First-principles data

formula, symmetry, system, functional, result
Mo3ReS5Se3, Pm, +0.75% biaxial strain in the (001) plane, PBE, average DOS within approximately ±0.4 eV of the Fermi level 0.269 states/eV per atom
FePtNi6, P4/mmm, +2% uniaxial strain along [100], MACE-MPA-0 (machine-learned potential), average volume per atom 11.8 A^3/atom